Computed values

La4N2S3 [C2/c], +1.5% uniaxial strain along [010] by r2SCAN => longest N–X distance (X = first-shell neighbor) 2.407 Å, mean transverse normal strain -0.499 %
K₂ThSnS₄ [P2/m], constrained to the Tl₂ThSnS₄ lattice by r2SCAN+SOC => calculated band gap E_g 1.57 eV